Compound  Space group  Method  Result
ScOF  Fdd2  G₀W₀@r2SCAN  least direct gap by G0W0 from r2SCAN 7.73 eV; excess of the least direct gap over the band gap by G0W0 from r2SCAN 0.11 eV
BaSr2Pt3  P-62m  r2SCAN+rVV10  net moment 0.00 μB/atom